Computed values

AM05 run on Zr2SeS in Imma finished: density of states within about 0.2 eV of the Fermi level = 0.692 states/eV per atom
DFT-r2SCAN run on monoclinic NbSi3C4 in Cm finished: volume = 11.3 Å³/atom
HISS run on monoclinic Ti2V3C4 in C2/m, at 8 GPa finished: volume = 9.6 Å³/atom
DFT (LDA) run on MgCuTe2 in Amm2, on the lattice of MgAgTe2 finished: density of states within about 0.2 eV of the Fermi level = 0.474 states/eV per atom, mean Fermi velocity = 4.659 10⁵ m/s
AM05 run on Ba2ScFeO6 in Fm-3m (remark: not the ground state; doubtful: it includes the strain energy of another functional's geometry) finished: formation energy = -2.69 eV/atom
DFT-r2SCAN run on LaLuZrGa2 in I-4m2, at 4 GPa finished: lattice constant a = 4.387 Å, lattice constant c = 12.27 Å, density = 7.657 g/cm³, mean distance to the nearest neighbour = 2.797 Å, shortest distance from Lu to its first shell of neighbours = 2.861 Å, longest distance from Lu to its first shell of neighbours = 3.102 Å
DFT-HSE06 run on trigonal Mg2Zn4SeS4Te in P3 finished: calculated band gap = 3.09 eV
r2SCAN+SOC run on triclinic Al7P4SbAs2 in P1 (remark: doubtful) finished: mean electron effective mass = 0.32 m_e
HSE06+BSE run on orthorhombic Ca2MgO3 in Immm finished: refractive index at 589 nm with excitons = 1.972
rev-vdW-DF2 run on tetragonal SrSc2S4 in I422 finished: calculated band gap = 1.63 eV
PBE0 run on cubic Cs2Pt in Fm-3m finished: calculated smallest direct gap = 2.775 eV
AM05 run on tetragonal Rb2CdF2Cl2 in I4/mmm finished: bulk modulus = 26 GPa
DFT-r2SCAN run on rhombohedral In7PAs6 in R3m, +2% uniaxial strain along [11-20] finished: lowest optical phonon at the zone centre (negative if imaginary) = 25.72 cm⁻¹
r2SCAN-L run on tetragonal Al4SnSiSe2 in I-4 finished: formation energy = -0.32 eV/atom
DFT-PBEsol run on half-Heusler CdCuSb finished: volume = 20.4 Å³/atom
r2SCAN+D3(BJ)+SOC run on triclinic HgGaI4 in P-1 finished: formation energy = -0.73 eV/atom